First-principles data

We ran HSE on Ga2Al4P3As3 [Cm] (remark: doubtful: it includes the strain energy of another functional's geometry) and found that its formation energy is -0.6 eV/atom.
When Ba2Au6SiGe [P4mm] (at 2 GPa) is calculated with r²SCAN, the change in volume is -2.736 %.
When In3GaV4O16 [C2] is calculated with HSE, the formation energy is -2.1 eV/atom.
We ran PBEsol+DMFT on MnAlGe [I4mm] and found that its largest lasting moment of a d shell in the paramagnet is 0.108 μB and its largest instantaneous moment of a d shell is 1.836 μB.